Simulation summary

[DD-RSH-CAM] SrAsH (P2_1/m, #11), -0.8% (010) biaxial strain: calculated band gap = 1.4 eV
[TASK] Zr2TiS6 (C2/m): calculated direct gap Eg,dir = 1.115 eV
[HSE12] LiCuSc2Te4 (I-42m) (remark: doubtful): reciprocal of the direction-averaged inverse hole effective mass = 1.335 m_0
[GGA-PBEsol] IrCu8 (I4/mmm) (remark: without LO-TO splitting): highest optical phonon frequency at Γ = 246 cm-1
[GGA-PBEsol] InAl2GaSb4 (I-4): electron band mass = 0.04 m_0
[GGA-PBEsol] SrZnCdGeSi (C2, #5) (remark: doubtful: the cell and its end members may not have kept one structure): energy of mixing ΔE_mix (reference states: SrZn2GeSi and SrCd2GeSi, both in space group I4mm) = 25.73 meV atom⁻¹
[r²SCAN] Cd3Sn3S4Se2 (P3m1, #156): lowest optical phonon frequency at Γ (imaginary shown as negative) = 34.94 cm-1
[GGA-PBEsol] Sr4CaO5 (I4/m, #87): compression modulus = 97 GPa
[r²SCAN] BeCdHgS3 (P3m1, #156) (remark: without LO-TO splitting): highest optical phonon frequency at Γ = 607 cm-1
[TPSS] Ca2Pt2Cd (Immm) (remark: doubtful: it includes the strain energy of another functional's geometry): E_form = -0.7 eV per atom
[HSE] Ni3AgAu2In6 (R-3, #148), +1.5% (0001) biaxial strain: calculated band gap = 0.0 eV
[LAK] InAl3As3Sb (P3m1, #156): electron band mass = 0.12 m_0
[PET-OMat-S (machine-learned potential)] Na2AuH5 (I4mm, #107): Hill-averaged shear modulus GH = 12.00 GPa, Young's modulus (Voigt–Reuss–Hill average) = 29.59 GPa, elastic stiffness constant C11 = 33.80 GPa, elastic stiffness constant C12 = 11.74 GPa, elastic stiffness constant C13 = 10.48 GPa, elastic stiffness constant C33 = 33.31 GPa
[r²SCAN] silver lanthanum molybdate (I-4, #82), -1.5% (001) biaxial strain: atomic volume = 14 Å^3/atom
[r²SCAN] Ti3Cu4Si2 (P-62m) (remark: doubtful): phonon-limited in-plane resistivity ρab at 300 K = 80.08 uOhm cm, e-ph resistivity at 300 K (I ∥ c) = 63.89 uOhm cm, λe-ph = 0.303, electron mean free path (EMFP) at 300 K = 4.091 nm
[r²SCAN] InGeSb (P213), on the lattice of AuGeSb: lowest optical phonon frequency at Γ (imaginary shown as negative) = -33.50 cm-1